HSE06 predicts that V_Ga-H_i in α-gallium mononitride (charge -1, spin 1/2, about C1 symmetry, nucleus: Ga with 4 N at 1.94 to 1.95 Å, 4.74 Å from the atom with the most spin) (remark: rough, as it's sensitive to the k-mesh; the isotropic part lacks core polarization) has a ⁶⁹Ga principal hyperfine coupling constant (smallest in magnitude) of 3.44 MHz, a gallium-69 hyperfine parameter along the principal axis of second-strongest coupling of 3.55 MHz and a largest-magnitude principal value of the ⁶⁹Ga hyperfine tensor of 8.71 MHz.